- 4H-SiC in P63mc, F on C's site next to vanadium (V, which isn't a vacancy) on Si's site, 4H polytype, charge +3, spin 1/2, on the quasi-cubic site of C and the quasi-cubic site of Si, about C1 symmetry, nucleus: F with 1 Si at 1.82 Å, part of the defect, 2.82 Å from the atom with the most spin: r2SCAN on HSE06 geometries site spin magnetisation (Voronoi-cell integration) 0.004 electrons
- HfO2 in Pca21, tantalum–lanthanum defect pair (Ta_{Hf}–La_{Hf}), charge +1, spin 1/2, about C1 symmetry, nucleus: Ta with 7 O at 1.93 to 2.24 Å, part of the defect, 5.1 Å from the atom with the most spin: DFT-HSE06 (remark: a lower, rearranged state exists; the electron may be partly the host's own) site spin magnetisation (Voronoi-cell integration) 0.000 electrons
- HfZrO4 in Pc, tantalum–strontium defect pair (Ta_{Hf}–Sr_{Hf}), polar orthorhombic phase, Hf and Zr in alternate (001) planes, charge -2, spin 1/2, about C1 symmetry, nucleus: Ta with 7 O at 2.02 to 2.33 Å, part of the defect and with the most spin: r2SCAN on HSE06 geometries site spin magnetisation (Voronoi-cell integration) 0.639 electrons
- Si-I, chromium–tin defect pair (Cr_{i}–Sn_{Si}), charge +1, spin 5/2, about C2v symmetry, nucleus: Si with 4 Si at 2.35 to 2.42 Å and 1 Cr at 2.74 Å, 2.74 Å from the atom with the most spin: DD-PBE0 on HSE06 geometries site spin magnetisation (Voronoi-cell integration) 0.063 electrons